DFT results

A (110)-oriented surface of intermetallic Fe2PtPd (P4/mmm) (3.8 Å film) was studied in DFT (r2SCAN) (remark: doubtful: it includes the strain energy of another functional's geometry), where its surface energy equals 2.06 J/m2.
Within r²SCAN+SOC, a neutral indium vacancy in ordered Ag3In0.5Al0.5 (R-3) (32-atom cell, from the pure elements) (remark: doubtful) is found to have a defect formation energy of 1.22 eV.
Within hybrid DFT (HSE06), BaSrUNiO6 (F-43m) (remark: doubtful: the cell and its end members may not have kept one structure) is found to have an energy of mixing from Ba2UNiO6 and Sr2UNiO6 in the Fm-3m structure of 4.338 meV/atom.
A neutral Se vacancy (next to 1 Hf and 2 Zr) in a sheet of Hf2ZrS4Se2 (27-atom cell) was studied in r²SCAN+D3(BJ)-ATM (remark: doubtful: the moment doesn't fit the electron count, so bands are partly filled on this k-mesh), where its net spin moment of the cell equals 1.5 μB and its largest spin moment on one atom equals 0.327 μB.
Within vdW-DF-C09, an antimony-for-bismuth substitution in Sr3BiO6 (strontium bismuth oxide) (R-3) (1 in 4) (remark: doubtful: it includes the strain energy of another functional's geometry) is found to have a substitution energy of -2.39 eV.
La8AsP3Se4 (C2) was studied in AM05, where its density of states within about 0.4 eV of the Fermi level equals 0.410 states/eV per atom.
calcium indium oxide (Cmcm) was studied in DFT (r2SCAN), where its energy of formation equals -2.25 eV/atom.
Within DFT-PBEsol, Hf2Mn3Ge4 (hafnium manganese germanide) (Fmmm) is found to have an energy of formation of -0.45 eV/atom.
The (11-20) surface of ZrPd2O6 (P-31m) (10.2 Å film) was studied in DFT (r2SCAN), where its electron affinity equals 6.37 eV.
An isolated sheet of NpSeO5 was studied in LDA+U, where its electron affinity equals 4.78 eV.
Within r²SCAN+rVV10, W3MoSe4Te4 (Pm) (remark: doubtful: it includes the strain energy of another functional's geometry) is found to have an energy of formation of -0.34 eV/atom.
Cs2BaCdHgS4 (Cm) was studied in DFT-PBEsol, where its transverse speed of sound in a polycrystal equals 1.597 km/s and its elastic Debye temperature equals 168.0 K.
The (100) surface of CaTi2Ga4 (I4/mmm) (3.4 Å film) was studied in hybrid DFT (HSE06) (remark: doubtful: it includes the strain energy of another functional's geometry), where its surface energy equals 1.58 J/m2.
Within r²SCAN+SOC, a (110)-oriented surface of intermetallic MgAgSn (F-43m) (18.2 Å film) is found to have a work function of 4.30 eV.
Within DFT-PBEsol, the (110) surface of MgZnTe2 (I-42d) (6.7 Å film) is found to have a theoretical smallest direct gap of 2.009 eV.
The (110) surface of NbRuNiAl (F-43m) (4.3 Å film) was studied in hybrid DFT (HSE06), where its work function equals 4.21 eV.